Simulation summary

Hf2Zr2C3 (C2/c, no. 15)
functional: r2SCAN
crystal density: 9.33 g/cc
signed distance to the hull of all other phases (positive above): 1 meV/atom
cohesive energy Ec: 7.67 eV/atom
N(EF): 0.26 per eV per atom